{"formula": "a-InGaZnO4 at a low density of 4.75 g/cm³", "case": "O atom (bonded to 1 In, 1 Ga and 2 Zn; 3.05 Å from the defect) at an O vacancy (charge 0; the missing O was bonded to 1 In and 2 Ga; nearest metals In at 1.6 Å, Ga at 1.6 Å, Ga at 2.5 Å, Ga at 3.3 Å and Ga at 3.6 Å)", "xc": "HSE06 on r2SCAN geometries", "remark": "such values missed their lab check; a learned potential made the glass; includes a lasting rearrangement of the glass", "¹⁷O NMR quadrupolar coupling parameter C_Q [MHz]": 2.78}